Calculated properties

Compound  Space group  Case  Method  Remark  Result
Ba₃Zn₃SbAs₂H₃  R3, #146  -  HSEsol  -  electron effective mass 0.19 m₀
MoVSi2  P2/m  -  DFT-r2SCAN  -  ρ 6.234 g/cm^3; average nearest-neighbor distance 2.486 Å; a-axis length 2.746 Å; b 3.762 Å; lattice parameter c 5.376 Å; ∠(a, c) of the conventional cell 103.1 °
Zn4InGaO7  P63/mmc  -1.2% biaxial strain in the (0001) plane  DFT-PBEsol  -  average volume per atom 11.6 A^3/atom
BaCoSiO6  P312  on the lattice of BaIrSiO6  DFT-r2SCAN  -  lowest optical phonon frequency at Γ (imaginary shown as negative) 63.34 1/cm
Ga₂AlAsSb₂  I-4m2, #119  -  OFR2  -  formation energy from the elements 0.04 eV atom⁻¹
Zr3S2Se4  P-3m1  -  HSE06+D3(BJ)  -  average volume per atom 22.9 A^3/atom
Hf2Si2SeS  P4mm  -  N12  -  average volume per atom 16.5 A^3/atom
AgInSb  Ima2, #46  -  PET-OMAD-S (machine-learned potential)  -  bulk modulus B0 68 GPa
SrMgHfPt₂  I-4m2, #119  -  DFT (LDA)  -  calculated VBM–CBM gap 0.00 eV
In₄NAs₃  R3m, #160  -2.4% isotropic strain within the (0001) plane  DFT-PBEsol  -  density of states within about 0.2 eV of the Fermi energy 0.118 states/eV per atom; elastic strain energy 10.36 meV per atom; avg. in-plane stress (+ = tension) -2.876 GPa
YCuSe2  R-3m  -  DFT-HSE06  -  average volume per atom 29.3 A^3/atom
Mg₂Sc₂MoWO₈  C2/m, #12  +1.5% [010] uniaxial strain  optB86b-vdW  not the ground state  net magnetic moment μ 0.00 μB per atom
Li2AlCoO4  P2/m  -  DFT-r2SCAN  -  hole conductivity effective mass (directional harmonic mean) 3.391 m₀
HfSnPtSe₆  R3, #146  -1.2% isotropic strain within the (0001) plane  HSE06+D3(BJ)  -  average volume per atom 22.9 A^3/atom
Pd₅Cu  P-62m, #189  -  DFT-PBEsol  -  resistivity ρ at 300 K 29.7 uOhm cm
Cd₅S₄Se  Cm, #8  -  DFT-r2SCAN  without LO-TO splitting  highest optical phonon frequency at Γ 291 1/cm
CuBiTe  Pmn2₁, #31  -  DFT-r2SCAN  -  average volume per atom 25.5 A^3/atom
MgGa  P-6m2, #187  -  DFT-r2SCAN  -  product of resistivity and electron mean free path in the ab plane 7.403 10⁻¹⁶ Ω m²; (ρλ)_c 8.844 10⁻¹⁶ Ω m²
Hf₂Nb₂N₃  Imm2, #44  -  DFT-HSE06  doubtful: it includes the strain energy of another functional's geometry  formation energy from the elements -1.31 eV atom⁻¹
Sr₂Mg₄Pt₂SnPb  Amm2, #38  -  DFT-r2SCAN  -  density of states within about 0.4 eV of the Fermi energy 0.510 states/eV per atom; max. Γ phonon freq. (computed cell) 265.2 1/cm; alloy formation enthalpy from the I4mm parent compounds SrMg₂PtSn and SrMg₂PtPb 1.678 meV per atom
CuGaSn₂O₆  R3, #146  -  r²SCAN+rVV10  doubtful: the average over energy may be far from the value at the Fermi level itself, and can even change the other way  density of states within about 0.2 eV of the Fermi energy 0.730 states/eV per atom
Zr₃Ti₅N₄  Imm2, #44  -  DFT-r2SCAN  -  density of states within about 0.4 eV of the Fermi energy 0.490 states/eV per atom; max. Γ phonon freq. (computed cell) 596.1 1/cm; alloy formation enthalpy from the P42/mnm parent compounds Zr₂N and Ti₂N 46.57 meV per atom
NbPd2Al  P4/mmm  at 2 GPa  v2-sregTM  -  density of states within about 0.2 eV of the Fermi energy 0.589 states/eV per atom; avg. Fermi velocity vF 4.701 10⁵ m/s
Na2Mg2PAs  P4mm  -  PET-MAD-S 1.6 (machine-learned potential)  -  lowest optical phonon frequency at Γ (imaginary shown as negative) 81.99 1/cm; average κL at 300 K 2.140 W/mK; lattice contribution to the thermal conductivity normal to the c axis at 300 K 2.504 W/mK; lattice thermal conductivity κL along c at 300 K 1.411 W/mK; directionally averaged lattice thermal conductivity at 300 K without isotope scattering 2.166 W/mK